In the lab, Re (hexagonal close-packed, P63/mmc) shows a work function of 4.8 eV (Richardson value, thermionic emission). With r2SCAN, we obtain for the (10-11) surface of Re in P63/mmc (16.8 Å slab, cut between atomic planes 1.75 Å apart, reconstructed in a cell of 5.24 × 5.51 Å at 105°) (remark: in r2SCAN the structure is unstable, or nearly so, even before it's strained) a work function φ of 5.08 eV. Calculations on Al(Hf)-S(O) in monoclinic hafnium(IV) oxide (charge 0, spin 1/2, on the O site with 3 Hf at a mean 2.08 Å, about C1 symmetry, nucleus: O with 3 Hf at 2.05 to 2.14 Å, 2.67 Å from the atom with the most spin) with DD-PBE0 on HSE06 geometries (remark: this charge is never the stable one) yield a ¹⁷O isotropic hyperfine coupling constant of -9.23 MHz, a ¹⁷O anisotropic HFCC A_aniso (A∥ = A_iso + 2A_aniso) of -7.27 MHz, an e²qQ/h for ¹⁷O of 2.20 MHz and a spin density integrated over the atom's Voronoi cell of 0.044 electrons. With HSE06 on r2SCAN geometries, we obtain for a Zn atom (bonded to 4 O; 3.70 Å from the defect) at an O vacancy (charge +2; the missing O was bonded to 1 Ga and 2 Zn; nearest metals Zn at 2.2 Å, Ga at 2.7 Å, Zn at 2.8 Å, Zn at 3.0 Å and Ga at 3.5 Å) in melt-quenched amorphous InGaZnO₄ (quench rate 3 K/ps) (remark: such values missed their lab check; a learned potential made the glass; includes a lasting rearrangement of the glass) a zinc-67 quadrupolar coupling C_Q of 30.3 MHz. With HSE06 ΔSCF, we obtain for a C atom (bonded to 4 Si at 1.85 to 1.94 Å; 3.1 Å from the defect's centre; 3.8 Å into the 4H-SiC from the interface) at a C vacancy (charge +2; 6.9 Å into the 4H-SiC from the interface) in a stack of SiO₂-covered 4H-SiC(11-20) (remark: atoms' shifts narrowly missed their lab check; one small model of the interface) a C 1s core-level shift relative to the same atom in the defect-free structure of 0.94 eV. Calculations on an O atom (bonded to 1 Si at 1.63 Å and 1 Hf at 1.98 Å with an angle of 148°; 3.2 Å from the defect's centre; 0.9 Å into the amorphous HfO2 from the interface) at a Si dangling bond (backed by three Si) (charge -1; 0.3 Å into the Si from the interface) in a stack of HfO₂-on-silicon system with (001) substrate orientation with r2SCAN ΔSCF on HSE06 geometries (remark: atoms' shifts narrowly missed their lab check; one small model of the interface) yield an oxygen 1s binding energy minus its average over the interior of the amorphous HfO₂ lacking the defect of -0.44 eV. With RPBE-D3//r2SCAN+rVV10, we obtain for SiMe3(NMe2) adsorbed on bare diamond(100), with symmetric dimers (2×1) (coverage 0.99 per nm², intact) (remark: the same calculation in r2SCAN+rVV10 missed its lab check; at best metastable, as a reacted form is lower in r2SCAN+rVV10) an E_slab+ads − E_slab − E_ads,free of -0.43 eV. With G0W0@ωB97X-D3(BJ)//ωB97X-D3(BJ), we obtain for gaseous MoCl2(NMe2) (name: dichloro(dimethylamido)molybdenum) (remark: not checked against measurements) an EB of occupied level 7 (numbered from the HOMO, degenerate levels grouped) of 11.7 eV, an EB of occupied level 8 (numbered from the HOMO, degenerate levels grouped) of 12.3 eV, an EB of occupied level 9 (numbered from the HOMO, degenerate levels grouped) of 12.7 eV, an EB of occupied level 10 (numbered from the HOMO, degenerate levels grouped) of 12.8 eV, an EB of occupied level 11 (numbered from the HOMO, degenerate levels grouped) of 12.9 eV and an EB of occupied level 12 (numbered from the HOMO, degenerate levels grouped) of 13.1 eV. With rev-vdW-DF2, we obtain for Al(Me-amd)Cl2 adsorbed on Al/Cu-terminated θ-CuAl2(101) (Me-amd: N,N'-dimethylacetamidinate) (remark: this method missed its lab check; some starts fell apart, so it may be short-lived) a chemisorption or physisorption energy (negative if bound) of -1.53 eV and a formation energy (reference states: Al(s), CH₄(g), NH₃(g), HCl(g), H₂(g)) of -0.58 eV. Calculations on Ru diffusion via vacancies in TaB₂ (tantalum diboride) in #191 (on the Ta sublattice, in a pair with one Ta vacancy) with r2SCAN yield a Bader charge on Ru in the most stable configuration of 0.00 e, a Ru magnetic moment in the lowest-energy configuration of 0 μB, a ΔV_rel (ground state) of -2.7 Å^3 and a shortest Ru-B distance in the lowest-energy state of 2.15 Å. Calculations on initially unpassivated niobium (110) surface with hydrogen adsorbed to an areal density of 13.0 atoms/nm² (0.92 nm² surface cell) with r2SCAN+rVV10 yield a broken back-bond count per simulation cell of 0. With PBEsol, we obtain for the band of the O-H stretch of OH bonded to Ga and Si (one mode per cell) at the reacting site after the step Ga-O-H* + HfCl4 → Ga-O-HfCl3* + HCl (earlier: GaMe3 binds at O-H and loses Me as CH4, then H2O replaces the grafted group's Me with OH, releasing CH4 (twice)) on Q³ α-cristobalite SiO₂(101) surface (4.9 SiOH nm⁻²) (cell area 1.6 nm²) (remark: another conformer than in r2SCAN+rVV10; the product may have lower forms) an average length of the bonds undergoing the stretching vibration of 0.979 Å. Calculations on Ga at the [001] Σ13 (320) symmetric tilt grain boundary in fcc Cu (solute coverage of one atom per 0.69 nm²) with PBEsol (remark: the same calculation in r2SCAN missed its lab check) yield a solute segregation energy to the lowest-energy site from a substitutional site in bulk Cu (negative if bound) of -0.22 eV.